Simulation summary

orthorhombic CaZn2SiGe (Cmcm, #63) by optB88-vdW (remark: doubtful: it includes the strain energy of another functional's geometry) → CaZn2Si2–CaZn2Ge2 mixing energy (I4/mmm endmembers as reference) 4.267 meV/atom
orthorhombic Ca2Zn4SiGe3 (Amm2, #38) by PET-MAD-S 1.6 (machine-learned potential) (remark: doubtful: the cell and its end members may not have kept one structure) → CaZn2Si2–CaZn2Ge2 mixing energy (I4/mmm endmembers as reference) 2.381 meV/atom
orthorhombic Ca2Zn4Si3Ge (Amm2, #38) by PET-MAD-S 1.6 (machine-learned potential) (remark: doubtful: the cell and its end members may not have kept one structure) → CaZn2Si2–CaZn2Ge2 mixing energy (I4/mmm endmembers as reference) 2.261 meV/atom